DFT results

crystal	space group	method	VB spin splitting [meV]	conduction-band spin splitting Δc [meV]	spin-splitting parameter α of the conduction band [eV Å]
Li₈N₂Po	I4₁md, #109	r²SCAN+SOC	0.00	2	0.14